Computed values

MgAl2Zr7N11 (space group Cm), wavelength: 555, thickness: 200
functional: r2SCAN, for the best-conducting or the mean polarisation
remark: above a zero of ε1 at 1.72 eV that is too damped to count
energy of the first plasmon for the polarisation of highest conductivity or averaged over polarisations: 15.55 eV

Hg7Se2 (space group P-4m2)
functional: r2SCAN+rVV10, for the best-conducting or the mean polarisation
remark: above a zero of ε1 at 5.09 eV that is too damped to count
energy of the first plasmon for the polarisation of highest conductivity or averaged over polarisations: 10.16 eV

Zr9Ru (space group P4/m)
functional: r2SCAN, for the best-conducting or the mean polarisation
remark: above a zero of ε1 at 2.21 eV that is too damped to count
energy of the first plasmon for the polarisation of highest conductivity or averaged over polarisations: 16.34 eV

Sn2SbO6 (space group #136)
functional: r2SCAN, for the best-conducting or the mean polarisation
energy of the first plasmon for the polarisation of highest conductivity or averaged over polarisations: 1.30 eV

Li4In11Sb (space group #139)
functional: r2SCAN+rVV10, for the best-conducting or the mean polarisation
energy of the first plasmon for the polarisation of highest conductivity or averaged over polarisations: 11.83 eV

Mg2Cu3Zn (space group #194)
functional: r2SCAN, for the best-conducting or the mean polarisation
energy of the first plasmon for the polarisation of highest conductivity or averaged over polarisations: 11.91 eV

Ca9Pd (space group #63)
functional: r2SCAN, for the best-conducting or the mean polarisation
energy of the first plasmon for the polarisation of highest conductivity or averaged over polarisations: 4.18 eV

Th2Te5 (space group #63)
functional: r2SCAN+D4, for the best-conducting or the mean polarisation
remark: above a zero of ε1 at 1.77 eV that is too damped to count
energy of the first plasmon for the polarisation of highest conductivity or averaged over polarisations: 15.99 eV

W12O32N (space group #38), wavelength: 555, thickness: 200
functional: r2SCAN, for the best-conducting or the mean polarisation
energy of the first plasmon for the polarisation of highest conductivity or averaged over polarisations: 1.77 eV

NdScTe6 (space group #6)
functional: r2SCAN+rVV10, for the best-conducting or the mean polarisation
remark: above a zero of ε1 at 1.74 eV that is too damped to count
energy of the first plasmon for the polarisation of highest conductivity or averaged over polarisations: 16.45 eV

PtAuGa4 (space group P4/mmm)
functional: r2SCAN, for the best-conducting or the mean polarisation
remark: above a zero of ε1 at 2.62 eV that is too damped to count
energy of the first plasmon for the polarisation of highest conductivity or averaged over polarisations: 14.90 eV

Ca2Th3P4 (space group #166)
functional: r2SCAN, for the best-conducting or the mean polarisation
energy of the first plasmon for the polarisation of highest conductivity or averaged over polarisations: 1.62 eV

In2SnSe3 (space group #164)
functional: r2SCAN+rVV10, for the best-conducting or the mean polarisation
energy of the first plasmon for the polarisation of highest conductivity or averaged over polarisations: 1.58 eV

Pr2Sc3S6 (space group C2/m)
functional: r2SCAN, for the best-conducting or the mean polarisation
energy of the first plasmon for the polarisation of highest conductivity or averaged over polarisations: 2.02 eV

Li5MgPd3GeSb2 (space group #44)
functional: r2SCAN+rVV10, for the best-conducting or the mean polarisation
energy of the first plasmon for the polarisation of highest conductivity or averaged over polarisations: 2.07 eV

Ca3Al4 (space group #71)
functional: r2SCAN, for the best-conducting or the mean polarisation
energy of the first plasmon for the polarisation of highest conductivity or averaged over polarisations: 12.45 eV

Y2Sc3S6 (space group #12)
functional: r2SCAN, for the best-conducting or the mean polarisation
energy of the first plasmon for the polarisation of highest conductivity or averaged over polarisations: 2.08 eV

Ga8Ge2O15 (space group C2/m), wavelength: 633, thickness: 10
functional: r2SCAN, for the best-conducting or the mean polarisation
energy of the first plasmon for the polarisation of highest conductivity or averaged over polarisations: 2.01 eV
threshold energy for interband transitions to give ε″ = 1 (most conductive or averaged polarisation): 4.78 eV

Sr3YO4 (space group P2/c)
functional: r2SCAN+rVV10, for the best-conducting or the mean polarisation
energy of the first plasmon for the polarisation of highest conductivity or averaged over polarisations: 2.15 eV

rock-salt TiN
functional: r2SCAN, for the best-conducting or the mean polarisation
energy of the first plasmon for the polarisation of highest conductivity or averaged over polarisations: 2.74 eV

Li11MgSi4 (space group #215)
functional: r2SCAN, for the best-conducting or the mean polarisation
energy of the first plasmon for the polarisation of highest conductivity or averaged over polarisations: 1.92 eV

B2 IrAl (space group #221), wavelength: 633, thickness: 10
functional: r2SCAN, for the best-conducting or the mean polarisation
remark: above a zero of ε1 at 0.85 eV that is too damped to count
energy of the first plasmon for the polarisation of highest conductivity or averaged over polarisations: 21.42 eV

Bi2InO6 (space group #136)
functional: r2SCAN, for the best-conducting or the mean polarisation
energy of the first plasmon for the polarisation of highest conductivity or averaged over polarisations: 1.16 eV

Ta3W2 (space group #139)
functional: r2SCAN+rVV10, for the best-conducting or the mean polarisation
remark: above a zero of ε1 at 1.68 eV that is too damped to count
energy of the first plasmon for the polarisation of highest conductivity or averaged over polarisations: 23.79 eV

Cu15Si4 (space group I-43d)
functional: r2SCAN, for the best-conducting or the mean polarisation
energy of the first plasmon for the polarisation of highest conductivity or averaged over polarisations: 17.17 eV

Ac4SbS3 (space group #139)
functional: r2SCAN, for the best-conducting or the mean polarisation
energy of the first plasmon for the polarisation of highest conductivity or averaged over polarisations: 1.95 eV

Sr4Ta3VO12 (space group R-3)
functional: r2SCAN, for the best-conducting or the mean polarisation
remark: above a zero of ε1 at 0.71 eV that is too damped to count
energy of the first plasmon for the polarisation of highest conductivity or averaged over polarisations: 1.85 eV

Ca2LaNdO4 (space group #74)
functional: r2SCAN, for the best-conducting or the mean polarisation
energy of the first plasmon for the polarisation of highest conductivity or averaged over polarisations: 2.55 eV

LiCd2 (space group Immm)
functional: r2SCAN, for the best-conducting or the mean polarisation
energy of the first plasmon for the polarisation of highest conductivity or averaged over polarisations: 8.48 eV

Sr3La2Ge2S4 (space group #166)
functional: r2SCAN+rVV10, for the best-conducting or the mean polarisation
remark: above a zero of ε1 at 0.64 eV that is too damped to count
energy of the first plasmon for the polarisation of highest conductivity or averaged over polarisations: 11.79 eV

Tb3PS2 (space group #71)
functional: r2SCAN, for the best-conducting or the mean polarisation
energy of the first plasmon for the polarisation of highest conductivity or averaged over polarisations: 2.19 eV

LiRu7N (space group Imm2), wavelength: 633, thickness: 10
functional: r2SCAN, for the best-conducting or the mean polarisation
remark: above a zero of ε1 at 1.22 eV that is too damped to count
energy of the first plasmon for the polarisation of highest conductivity or averaged over polarisations: 10.79 eV